A Zn atom (neighbours O at 1.92, 1.99, 2.05 and 2.06 Å; nearest metal Ga at 2.76 Å; 2.27 Å from the defect) at interstitial H (charge +1; as a hydroxyl; nearest metals Zn at 2.3 Å, Zn at 2.3 Å, Zn at 2.5 Å, In at 2.6 Å and Ga at 2.9 Å) in non-crystalline InGaZnO<sub>4</sub> was studied in r²SCAN (remark: not checked against measurements; a learned potential made the glass; without the cell's charged background, about 0.2 eV higher per unit of positive charge; with the core hole its sign may differ), where its initial-state contribution to the Zn 1s binding energy shift from the average over Zn atoms in the defect-free film equals 0.64 eV and its initial-state ΔBE(Zn 1s) vs. the same atom without the defect equals 0.52 eV.
A Zn atom (with a share of the trapped electrons; neighbours O at 1.94 and 2.06 Å; nearest metal Zn at 2.50 Å; 1.07 Å from the defect) at an O vacancy holding one H (charge -1; as H on metal; the missing O was bonded to 4 Zn; nearest metals Zn at 1.1 Å, Zn at 1.6 Å, Zn at 2.2 Å, Zn at 3.2 Å and Zn at 3.3 Å) in amorphous phase of In-Ga-Zn-O with 1:1:4 cation stoichiometry was studied in r²SCAN (remark: not checked against measurements; a learned potential made the glass; metals trap two of the electrons, and in HSE06 such forms are almost never as stable as charge +1; includes a lasting rearrangement of the glass; without the cell's charged background, about 0.2 eV higher per unit of positive charge; with the core hole its sign may differ), where its initial-state contribution to the Zn 1s binding energy shift from the average over Zn atoms in the defect-free film equals 1.02 eV and its initial-state ΔBE(Zn 1s) vs. the same atom without the defect equals 1.08 eV.
A Zn atom (bonded to 4 O and 1 H; to 5 O without the defect; 1.62 Å from the defect) at an O vacancy holding one H (charge -1; as H on metal; the missing O was bonded to 1 Ga and 2 Zn; nearest metals Zn at 1.6 Å, Zn at 1.9 Å, Ga at 2.0 Å, Zn at 2.9 Å and Ga at 3.3 Å) in amorphous phase of In-Ga-Zn-O with 1:1:2 cation stoichiometry was studied in r²SCAN (remark: not checked against measurements; a learned potential made the glass; it may ionize in a larger cell; metals trap two of the electrons, and in HSE06 such forms are almost never as stable as charge +1; without the cell's charged background, about 0.2 eV higher per unit of positive charge; with the core hole its sign may differ), where its initial-state contribution to the Zn 1s binding energy shift from the average over Zn atoms in the defect-free film equals -0.14 eV and its initial-state ΔBE(Zn 1s) vs. the same atom without the defect equals 0.48 eV.
A Zn atom (bonded to 4 O; 3.88 Å from the defect) at an O vacancy holding one H (charge -1; as H on metal; the missing O was bonded to 1 Ga and 3 Zn; nearest metals Zn at 1.4 Å, Zn at 1.4 Å, Zn at 1.6 Å, Zn at 3.4 Å and Zn at 3.4 Å) in amorphous phase of In-Ga-Zn-O with 1:3:6 cation stoichiometry was studied in r²SCAN (remark: not checked against measurements; a learned potential made the glass; metals trap two of the electrons, and in HSE06 such forms are almost never as stable as charge +1; without the cell's charged background, about 0.2 eV higher per unit of positive charge; with the core hole its sign may differ), where its initial-state contribution to the Zn 1s binding energy shift from the average over Zn atoms in the defect-free film equals -0.25 eV and its initial-state ΔBE(Zn 1s) vs. the same atom without the defect equals -0.13 eV.